First-principles data

Task: estimate the r2SCAN+rVV10 result for the reaction RuCp2 → C10H9Ru* + H* (by C-H scission; RuCp2 = bis(cyclopentadienyl)ruthenium) at a full inhibitor layer of acetylacetone (enol) (bound by Hacac → C5H7O2* + ½ H2; 2.5 per nm²) on bare (0001) face of ruthenium (1.57 nm² cell) (remark: the inhibitors move aside, over an unknown barrier).
Answer: C–H distance of the forming or breaking bond in the activated complex 1.58 Å, H–Ru distance of the forming or breaking bond in the activated complex 2.10 Å and C–Ru distance of the forming or breaking bond in the activated complex 2.14 Å

Q: What does r2SCAN+rVV10 give for the reaction Ru(tmm)(CO)3 → C7H5O3Ru* + H* (by C-H scission; Ru(tmm)(CO)3 = tricarbonyl(trimethylenemethane)ruthenium) at a full inhibitor layer of butanal (bound by butanal → C4H7O* + ½ H2; 4.0 per nm²), less one molecule per cell, on bare (110) face of tungsten (1.48 nm² cell) (remark: the inhibitors move aside, over an unknown barrier)?
A: The C–H distance of the forming or breaking bond in the activated complex is 1.57 Å, the H–W distance of the forming or breaking bond in the activated complex is 1.78 Å and the C–W distance of the forming or breaking bond in the activated complex is 2.25 Å.

Q: What does r2SCAN+rVV10 give for the reaction HfCp(NMe2)3 → C11H22HfN3* + H* (by C-H scission; HfCp(NMe2)3 = (cyclopentadienyl)tris(dimethylamido)hafnium) at a full inhibitor layer of diethyl sulfide (bound by Et2S → C4H9S* + ½ H2; 2.7 per nm²), less one molecule per cell, on bare Cu(111) (1.48 nm² cell) (remark: an unconfirmed saddle)?
A: The C–H distance of the forming or breaking bond in the activated complex is 2.01 Å, the H–Cu distance of the forming or breaking bond in the activated complex is 1.78 Å and the C–Cu distance of the forming or breaking bond in the activated complex is 3.03 Å.

Q: What does r2SCAN+rVV10 give for the reaction Ru(tmm)(CO)3 → C7H5O3Ru* + H* (by C-H scission; Ru(tmm)(CO)3 = tricarbonyl(trimethylenemethane)ruthenium) at a full inhibitor layer of 3-hexyne (bound by hexyne → C6H9* + ½ H2; 3.3 per nm²) on bare Mo(110) (1.54 nm² cell)?
A: The C–H distance of the forming or breaking bond in the activated complex is 1.54 Å, the H–Mo distance of the forming or breaking bond in the activated complex is 1.78 Å and the C–Mo distance of the forming or breaking bond in the activated complex is 2.28 Å.